DFT results

ThCo2Ge2 (I4/mmm, tetragonal), (116) slab
functional: DFT (r2SCAN)
work function: 3.92 eV

MnFe8 (I4/mmm, tetragonal), (001) slab
functional: DFT (r2SCAN)
work function: 3.79 eV